First-principles data

Compound & Symmetry & System & Functional & Remark & Result \\
\hline
intermetallic PtAl$_{2}$ & No. 225 & C1 structure, uniaxially strained normal to (100) with the lateral cell frozen & DFT-r2SCAN & - & ΔV/V$_{0}$ at 18% tensile strain 18.0 %; ΔV/V$_{0}$ at 21% tensile strain 21.0 %; ΔV/V$_{0}$ at 24% tensile strain 24.0 % \\
ZrN & Fm-3m & in tension along [110], other stresses relaxed & DFT-r2SCAN & past the first instability in r2SCAN & ΔV/V$_{0}$ at 22.5% tensile strain 11.5 %; ΔV/V$_{0}$ at 25% tensile strain 12.7 %; ΔV/V$_{0}$ at 27.5% tensile strain 14.1 %; ΔV/V$_{0}$ at 30% tensile strain 15.8 %; ΔV/V$_{0}$ at 32.5% tensile strain 17.7 %; ΔV/V$_{0}$ at 35% tensile strain 19.8 % \\
W & Im-3m & ordered alloy with Ca on 1 of 16 W sites, neutral W15Ca cell of symmetry Pm-3m, in tension along [100], other stresses relaxed & DFT-r2SCAN & - & ΔV/V$_{0}$ at 1% tensile strain 0.4 %; ΔV/V$_{0}$ at 2.5% tensile strain 1.1 %; ΔV/V$_{0}$ at 5% tensile strain 2.2 %; ΔV/V$_{0}$ at 7.5% tensile strain 3.2 %; ΔV/V$_{0}$ at 10% tensile strain 4.1 %; ΔV/V$_{0}$ at 12.5% tensile strain 4.8 % \\
Ru & No. 194 & ordered alloy with rhodium at a site fraction x = 1/16 on the ruthenium sublattice, neutral Ru$_{15}$Rh supercell, space group P-6m2, uniaxial tension along [0001], all other stress components relaxed & DFT-r2SCAN & - & ΔV/V$_{0}$ at 10.9% tensile strain 6.7 %; ΔV/V$_{0}$ at 12.5% tensile strain 7.6 %; ΔV/V$_{0}$ at 15% tensile strain 8.9 % \\
cadmium sulfide (CdS) & No. 216 & shear plane (111), shear direction [11-2], remaining stresses zero & DFT-r2SCAN & - & change in volume when sheared to 21% strain -2.0 %; change in volume when sheared to 24.5% strain -2.8 %; change in volume when sheared to 28% strain -3.6 %; change in volume when sheared to 31.5% strain -4.6 %; change in volume when sheared to 35% strain -5.6 %; change in volume when sheared to 38.5% strain -6.7 % \\
SiC & No. 216 & shear plane (110), shear direction [001], remaining stresses zero & DFT-r2SCAN & - & change in volume when sheared to 1.4% strain 0.0 %; change in volume when sheared to 3.5% strain 0.1 %; change in volume when sheared to 7% strain 0.2 %; change in volume when sheared to 10.5% strain 0.5 %; change in volume when sheared to 14% strain 1.0 %; change in volume when sheared to 17.5% strain 1.7 % \\